Relaxed structures from a DFT study of a free-standing (001) film of 6 cation layers cut from monoclinic (P21/c) Hf0.5Zr0.5O2; Hf and Zr in alternate planes, with 1 NH3 taken up on each face per 27 Å² cell

They can include metastable forms, forms that only their symmetry keeps from distorting, and reference structures, such as a clean host or a free molecule. Many lattices were held, and may come from another functional. Learned potentials proposed many of the starting structures, and made any amorphous part.

A film (6 H, 6 Hf, 2 N, 24 O and 6 Zr atoms), relaxed in r2SCAN+rVV10:
44
Lattice="5.1087 0 0 0 5.2076 0 0 0 31.6" pbc="T T F"
H 4.347 4.137 7.011
H 3.136 3.168 7.511
N 3.802 3.867 7.822
H 0.135 0.544 8.21
O 4.535 1.238 8.165
O 1.19 4.482 8.801
Hf 2.96 0.159 9.183
Zr 0.111 2.892 9.412
O 1.864 1.837 9.626
O 3.607 3.958 10.505
O 4.088 1.269 10.737
O 0.811 3.435 11.404
Hf 2.556 2.399 11.667
Zr 4.78 5.002 12.107
O 1.422 0.839 12.333
O 3.185 3.86 13.082
O 3.685 1.348 13.312
O 0.393 4.385 14.038
Hf 2.144 0.218 14.281
Zr 4.35 2.82 14.708
O 0.985 1.759 14.965
O 2.764 3.947 15.683
O 3.263 1.255 15.907
O 5.075 3.432 16.65
Hf 1.714 2.388 16.889
Zr 3.916 4.985 17.317
O 0.549 0.853 17.589
O 2.344 3.865 18.275
O 2.841 1.349 18.51
O 4.641 4.373 19.278
Hf 1.278 0.219 19.488
Zr 3.527 2.788 19.934
O 0.127 1.737 20.235
O 1.923 3.907 20.836
O 2.403 1.233 21.102
O 4.2 3.353 21.994
Hf 0.911 2.433 22.195
Zr 2.985 4.975 22.453
O 4.876 0.737 22.891
H 0.38 0.018 23.197
O 1.542 3.971 23.366
N 2.211 1.384 23.77
H 2.886 2.072 24.083
H 1.688 1.093 24.589
